| Crystal | Case | Functional | Distance from central Ni to ligand Br [Å] | Angle subtended at Ni by two Br atoms [°] |
|---|---|---|---|---|
| gaseous NiBr2⁻ | doublet, anion of: nickel dibromide | ωB97X-D3(BJ) | 2.292 | 180 |